Simulation summary

formula	symmetry	system	method	remark	result
amorphous phase of In-Ga-Zn-O with 10:1:1 cation stoichiometry	-	In atom (bonded to 6 O; 2.65 Å from the defect) at interstitial H (charge +1; as a hydroxyl; nearest metals In at 2.5 Å, In at 2.7 Å, Zn at 2.7 Å, In at 2.9 Å and In at 3.1 Å)	r²SCAN	such values missed their lab check, which had only other elements; a learned potential made the glass	¹¹⁵In NMR quadrupolar coupling parameter C_Q -139 MHz; electric field gradient asymmetry parameter 0.57
H-adsorbed fcc Al(111), 1 H atom per simulation cell	-	in-plane cell area 111 Å²	LAK + Boltzmann transport	the same calculation in r2SCAN missed its lab check	surface diffuseness 1 − p (0 = fully specular) 0.514; excess resistivity × film thickness per surface, thick-film limit 4.97 μΩ cm nm; diffuse-scattering cross-section of a single defect 4.0 Å²; excess ρ·t over the clean surface for a normalized defect density of 1 nm⁻² 0.39 μΩ cm nm
slab model of the monoclinic HfO$_2$ ($\bar{1}$11) surface (P21/c, free-standing, 8 cation layers)	-	zero adsorbate coverage	one-shot HSE06 on r²SCAN+rVV10 orbitals and geometries	not checked against measurements; the k-mesh can miss a band edge	average ionization potential of the two surfaces 7.60 eV; mean of the top- and bottom-surface EAs 2.23 eV; computed energy gap (counting any surface states) 5.36 eV
wurtzite GaN	-	gold substitutional on gallium	r²SCAN	this charge state isn't settled	QTAIM charge of the Au atom with the defect in the 0 charge state 0.55 e
Si$_3$N$_4$ on polar-face Al$_{0.25}$Ga$_{0.75}$N	-	mean line of the regular Al atoms inside the Al0.25Ga0.75N in a stack	r²SCAN ΔSCF on HSE06 geometries	one small model of the interface	E$_{VBM}$(Al$_{0.25}$Ga$_{0.75}$N) − E$_{CL}$(Al 2p), calibrated to one measured line 71.99 eV
homogeneous gas-phase silylation step WF$_6$ + Si$_2$Cl$_6$ → W(SiCl$_3$)F$_5$ + SiCl$_3$F	-	-	transition-state theory with Eckart tunneling on ωB97M-V//ωB97X-D3(BJ)	not checked against measurements	log10(k$_∞$/k$_{coll}$) at 100 °C -41.5; log10(k$_∞$/k$_{coll}$) at 200 °C -34.0; log10(k$_∞$/k$_{coll}$) at 300 °C -29.1; log10(k$_∞$/k$_{coll}$) at 400 °C -25.6
pristine Pt(111)	-	reaction Si(nPr)(OMe)3 → Si(nPr)(OMe)2* + OMe* (Si(nPr)(OMe)3 = trimethoxy(propyl)silane), A = 1.07 nm² per cell	RPBE//r²SCAN+rVV10	r2SCAN+rVV10 missed its lab check on barriers; its electronic state is in doubt	reaction barrier from the adsorbed state 1.27 eV; transition-state level, with the zero of energy at the separated reactants 2.16 eV
amorphous InGaZnO4 of low density (5.24 g/cm³)	-	O atom (bonded to 3 In and 1 Ga at 1.97 to 2.20 Å), defect-free, quenched sample 1	r²SCAN	such values missed their lab check; a learned potential made the glass	electric quadrupole coupling constant C_Q of the O-17 nucleus -3.14 MHz; electric field gradient asymmetry parameter 0.42
the aqueous cleavage of the In-Sb bond of In(OH)2(H2O)-SbH2 (a cluster model of InSb) by H3PO4	-	3 further explicit waters, etchant at 1 mol/L, a path on which the metal first binds the new group	ωB97M-V/SMD//B3LYP-D4	this method missed its lab check; includes the metal's uptake of water; the metal may hold too few waters	relative electronic energy of the pre-reactive complex (separated reactants set to zero) -132.8 kJ/mol; ΔE$_{elec}$ of TS1 (In-O formation) vs. separated reactants -103.6 kJ/mol; first-intermediate electronic energy (after the metal binds a new group other than water, before bond cleavage) referenced to the reactants at infinite separation -150.2 kJ/mol; electronic energy of the second transition state (2 hydrogen transfers) with respect to the isolated reactants -15.1 kJ/mol; E$_{el}$(INT2) − E$_{el}$(separated reactants) with the bond intact and a new non-H2O ligand on the metal -66.5 kJ/mol; third-step (In–Sb bond scission) transition-state electronic energy relative to the reactants at infinite separation -57.3 kJ/mol
near-interface N dangling bond back-bonded to three Ga for Si$_3$N$_4$ on polar GaN faces	-	0.9 Å into the GaN from interface 2, the N face, (000-1), of GaN against Si3N4, total charge 0, reaction: N-H → bare N + H on a nearby anion	RPBE	one path at one site in one model; not checked against measurements	forward barrier height 0.34 eV; reverse barrier 0.22 eV; reaction energy 0.13 eV
cubic PtBiTe	P2$_1$3, #198	r2SCAN-optimized geometry	r²SCAN + spin-orbit coupling + Boltzmann transport with a constant mean free path	not checked against measurements; without dispersion, so weakly bound layers or chains may lie too far apart	three-axis-averaged transverse orbital Δρ/ρ(0) at Bℓ = 100 T nm (ℓ the mean free path) 1.9 %; three-axis-averaged transverse orbital Δρ/ρ(0) at Bℓ = 1000 T nm (ℓ the mean free path) 53 %; longitudinal orbital MR (three-axis average, field × mean free path = 100 T nm) 0.82 %; longitudinal orbital MR (three-axis average, field × mean free path = 1000 T nm) 20 %
Al(CH$_3$)$_2$Cl* dissociation to Al(CH$_3$)$_2$* + Cl* over Cu-precovered (21.9 nm⁻²), Al-terminated θ-CuAl$_2$(001)	-	in-plane cell area 1.46 nm²	RPBE//rev-vdW-DF2	the surface itself rearranges; the layer rearranges into a lower form than its reference; an adsorbed state may be short-lived; the layer has a lower arrangement that the search missed; the barrier may be too high, as the path starts above the reactants' lowest state; counts from the reactant's rearranged layer; the top may be too high, as its layer is in a higher form than the reactant's; the layer is metastable	reverse reaction barrier with respect to separately adsorbed products 1.30 eV
amorphous phase of In-Ga-Zn-O with 2:1:1 cation stoichiometry	-	In atom (bonded to 6 O at 2.16 to 2.29 Å), quenched, defect-free, sample ID 2	LAK on r²SCAN geometries	such values missed their lab check, which had only other elements; a learned potential made the glass	¹¹⁵In NMR quadrupolar coupling parameter C_Q 132 MHz
gas-phase dissociative ionization e⁻ + FeCpCl → FeCp⁺ + Cl + 2 e⁻	-	-	B2GP-PLYP-D3(BJ)//ωB97X-D3(BJ)	not checked against measurements	thermodynamic threshold energy at 0 K 11.39 eV
reaction Rh(acac)(cod)* → Rh(cyclo[CH2CH2CHCHCH2CHCHCH])(acac)* + H* on Rh(111) precovered with 0.6 acac per nm²	-	1.57 nm² cell, acac: acetylacetonate, cod: 1,5-cyclooctadiene	optB88-vdW//rev-vdW-DF2	the same calculation in rev-vdW-DF2 missed its lab check on clean surfaces' barriers	forward barrier E$_a$,fwd, referenced to the adsorbed reactant 0.74 eV; apparent activation barrier, referenced to the gas-phase reactant -2.01 eV; change in transition-state energy from the clean surface, with both energies relative to the gas -0.16 eV
Si$_2$H$_6$* on Si-precovered Ir(111), 7.8 Si nm⁻²	-	in-plane cell area 1.03 nm²	RPBE//rev-vdW-DF2	the same calculation in rev-vdW-DF2 missed its lab check on clean surfaces	ΔE$_{ads}$ (negative for stable adsorption) 0.23 eV
the reaction CH3CH2OH* → CH3CH2O* + H* on Ru(0001)	-	-	harmonic transition-state theory on r²SCAN+rVV10//rev-vdW-DF2	the same calculation in rev-vdW-DF2 missed its lab check on barriers	log10 k$_{fwd}$ (s⁻¹) at 200 °C 6.9; log10 k$_{fwd}$ (s⁻¹) at 300 °C 7.9; log10 k$_{fwd}$ (s⁻¹) at 400 °C 8.6; common logarithm of the rate constant of the back reaction in s⁻¹ per site, at 300 °C and unit coverages 0.3; reactive sticking coefficient at 300 °C (log10) -0.2
Si(100)-(2×1), with one H on each dimer atom	-	HfCl4 adsorbed on a full inhibitor layer of butylphosphonic acid (bound by BuPO3H2 + H* → PC4H10O3* + H2; 5.1 per nm²), less one molecule per cell,, 1.18 nm² cell	HSE06-D3(BJ)//r²SCAN+rVV10	not checked against measurements	E$_{ads}$ of the molecule (negative = bound) -1.14 eV
Ti at the Σ3 (111)[1$\bar{1}$0] symmetric tilt grain boundary of bcc W	-	substitutional at the most compressed W site, one solute per 0.70 nm²	r²SCAN	this method missed its lab check	segregation energy relative to a substitutional site in bulk W (negative = favorable segregation) 0.65 eV
cubic Dy$_2$O$_3$	Ia$\bar{3}$, #206	lanthanum substitutional on dysprosium, Wyckoff 8a site, 6-fold coordinated by O, mean neighbour distance 2.28 Å	r²SCAN	-	nearest-neighbour La–O distance, charge state -1 2.40 Å; off-center distance of the La dopant, charge state -1 0.15 Å
gas-phase reaction SiF4(NH3) → SiF4 + NH3	-	-	PBE0-D3(BJ)	not checked against measurements	bond dissociation enthalpy at 298 K 36.9 kJ/mol; entropy of reaction at 298 K and 1 bar 137 J/(mol K)
beta-SiC	-	helium at an interstitial site, at the energy minimum of the migration path	PBEsol	not checked against measurements	diagonal component of the isotropic elastic dipole tensor, P$_{11}$ = P$_{22}$ = P$_{33}$ (charge state 0, positive for lattice expansion) 5.2 eV
the intermediate in the aqueous oxidation of the Si-Si bond of Si(OH)-Si at a corner of a ten-atom cage cut from silicon and capped with H, as on a (111) face (a cluster model of silicon) by HO2⁻	-	3 further explicit waters, etchant at 1 mol/L, multistep oxidation; at this point: adduct	B3LYP-D4/C-PCM	-	Si–Si distance to the leaving group 2.363 Å
gaseous CrO3	-	name: chromium trioxide	ωB97M-V//ωB97X-D3(BJ)	not checked against measurements; unsure, as CCSD(T) disagrees; the double hybrid and the other functionals disagree; spin-contaminated	vertical ionisation energy (VIE) 12.03 eV
Al–Y co-doped polar o-phase Hf$_{0.5}$Zr$_{0.5}$O$_2$ (Pca2_1) with Al on 6.25% and Y on 6.25% of cation sites, compensated by vacancies on 3.12% of O sites	-	stress-free, Hf$_{14}$Zr$_{14}$Al$_2$Y$_2$O$_{62}$ SQS supercell, one configuration	HSE06	not checked against measurements	computed energy gap (counting any defect levels) 5.20 eV
gas-phase ion-pair formation e⁻ + Ru(EtCp)(CO)2 → Ru(EtCp)(CO)⁻ + CO⁺ + e⁻	-	-	ωB97M-V//ωB97X-D3(BJ)	not checked against measurements	thermodynamic threshold energy at 0 K 15.26 eV
O-site N in amorphous In-Zn mixed oxide ([In]:[Zn] = 2:1)	-	on a fourfold-coordinated O site with In (2.09, 2.22, 2.25 Å) and Zn (2.47 Å) neighbors in the pristine host	HISS	a learned potential made the glass; not checked against measurements, and a related check on crystals missed; a single hole may be bound too weakly; one site in one model; includes a lasting rearrangement of the glass	(0/-) acceptor level below the conduction band 1.22 eV; (0/-) acceptor level above the valence band 1.53 eV
gas-phase reaction Pt(CO)3(PMe3) → Pt(CO)2(PMe3) + CO	-	-	a collision-limit estimate on ωB97M-V//PBE0-D3(BJ)	not checked against measurements; at the collision or kT/h limit	common logarithm of an upper bound on the high-pressure-limit rate constant in s⁻¹ at 300 °C 13.1; common logarithm of an upper bound on the high-pressure-limit rate constant in s⁻¹ at 400 °C 13.1
a shorted capacitor of tetragonal (P4mm) BaTiO3 (001) between Pd(001) electrodes	-	16 cation planes thick, ending in TiO2 below and BaO above, fcc Pd strained to fit the film, abrupt single-domain model, polarized toward the top interface, reached by spontaneous reversal from the opposite polarity, planes counted from the interface that the polarization points away from	r²SCAN+rVV10	not checked against measurements	mean QTAIM charge of the cations in cation plane 1 2.19 e; mean QTAIM charge of the cations in cation plane 2 1.57 e; mean QTAIM charge of the cations in cation plane 3 2.28 e; mean QTAIM charge of the cations in cation plane 4 1.56 e; mean QTAIM charge of the cations in cation plane 5 2.28 e; mean QTAIM charge of the cations in cation plane 6 1.56 e
reaction of the F⁻ anion with SiF$_3$–OSi(OSiH$_3$)$_3$ (model compound for SiO$_2$) that cleaves the Si–O linkage in water	-	3 extra explicit H2O, [etchant] = 1 M, associative pathway	r²SCAN-D4/SMD//B3LYP-D4	this method missed its lab check; the change with temperature is unreliable	log10 k (Eyring, per bond, k in s⁻¹, 80 °C, 1 M etchant) 7.4
polar orthorhombic (Pca21) ZrO2 with S on 3.12% of the anion sites	-	variable-cell relaxation to zero stress, Zr$_{32}$O$_{62}$S$_2$ supercell	r²SCAN+rVV10	-	effective coordination of Zr atoms 6.6; mean Zr bond length 2.155 Å; effective coordination of O atoms 3.4; mean O bond length 2.150 Å; effective coordination of S atoms 3.5; mean S bond length 2.499 Å
the reaction SiHI* → SiI* + H* on Si-terminated MnP-type RhSi(011) (axes b < a < c)	-	-	rev-vdW-DF2	-	d(Si–H) at the transition state for the bond being cleaved 1.97 Å; absolute value of the transition-state imaginary frequency, frozen slab 47 cm-1; net Bader charge of the adsorbate at the transition state -0.12 e; zero-point vibrational energy correction to the forward reaction barrier -0.07 eV